Computed values

formula; symmetry; case; theory; remark; result
Bi3Sr6I2Br; C2/m, no. 12; -; HISS; -; bulk modulus K 22 GPa
InLi4La; Cmmm, no. 65; -; PBEsol+D3(BJ); -; density of states within about 0.2 eV of the Fermi energy 0.627 states/eV per atom
Mg3Ba3Sb2AsH3; R3, no. 146; -; HSE06 hybrid DFT; -; calculated bandgap 2.30 eV
ZnCuTi4; P4/mmm, no. 123; -; PET-OMat-S (machine-learned potential); -; volume per atom 15.9 A^3/atom
Zn3CdS2Te2; R3m, no. 160; -; DFT (PBEsol); -; volume per atom 24.7 A^3/atom
AcCsSe2; R-3m, no. 166; -; r2SCAN+D3(BJ)-ATM; -; highest Γ-point phonon frequency of the simulation cell 148.4 cm^-1
Sc2Si; Cmcm, no. 63; lattice fixed to that of Y2Si; r2SCAN+SOC; -; density of states within about 0.2 eV of the Fermi energy 0.641 states/eV per atom
SrRhNiGa2; I-4m2; -; HSE06 hybrid DFT; -; formation energy -0.60 eV atom⁻¹
Mo2NbHfC4; Pmm2, no. 25; -; SOGGA11; -; volume per atom 11.1 A^3/atom
Lu2KF7; Cmmm, no. 65; -; r2SCAN meta-GGA; -; formation energy -4.13 eV atom⁻¹
VIn3Se4; I-43m, no. 217; -; r2SCAN meta-GGA; -; wavenumber of the lowest-lying optical phonon at the Brillouin zone centre (negative if imaginary) 29.12 cm^-1
Ta2NaRbO6; Fm-3m, no. 225; -; MACE-MPA-0+D3(BJ) (machine-learned potential); without LO-TO splitting; highest-frequency Γ mode without LO–TO splitting 913 cm^-1